DFT results

- orthorhombic Ag5Au2Al in Pbam, no. 55: DFT-r2SCAN formation energy from the elements -0.10 eV/atom
- Tb4AgGa12 in Im-3m, (111) surface: RPBE (remark: on the Tb4Ga9 side of (111), next to Ga and Tb) RPBE activation energy for N2* dissociation 1.45 eV, RPBE energy barrier for dissociative chemisorption of N2(g) 1.24 eV, RPBE dissociative adsorption energy of N2 (adjacent fragments) -0.59 eV, N2 dissociation TS energy (RPBE) 1.179 eV
- CeIrGe in Pnma, (101) surface: RPBE E_ad of H using RPBE -0.44 eV, E_ads of OH (RPBE) -1.05 eV, RPBE-calculated ΔE_ads(H) − ΔE_ads(OH) 0.60 eV
- monoclinic La3Co2Al3 in C2/m, no. 12: DFT-r2SCAN bulk modulus B 64 GPa
- Mo5Sb4 in I4/m: r2SCAN+rVV10 bulk modulus B 126 GPa
- tetragonal Sc3Ge6N11 in P4bm, no. 100: r2SCAN+rVV10 mass per unit volume 4.78 g/cc, energy relative to competing phases 251 meV/atom, E_coh per atom 5.07 eV/atom
- hexagonal PtTi3N2 in P63/mmc, no. 194: DFT-r2SCAN total magnetic moment per atom 0.00 μ_B/atom
- trigonal RhAuSn2 in P-3m1, no. 164, (10-10) facet: DFT-r2SCAN specific surface energy 0.95 J m-2